r2SCAN run on cubic Mo (space group Im3̄m), W-C pair (W on Mo's site and interstitial C), periodic simulation cell of 108 sites finished: distance between the tungsten and carbon atoms in the most energetically favorable arrangement found = 4.84 Å
ωB97X-D3(BJ) run on protolytic elimination of CH₄ from WH(CH₃)₅ + H₂ to form WH₂(CH₃)₄ in the gas phase finished: R_W–C (reacting bond in reactant 1) = 2.13 Å, Mayer bond order of the first reactant's reacting tungsten–carbon bond = 1.08, q(W) (Hirshfeld, reactant 1) = 0.58 e, length of the H-H bond of the second reactant that undergoes reaction = 0.76 Å, MBO of the reacting H–H bond in reactant 2 = 1.00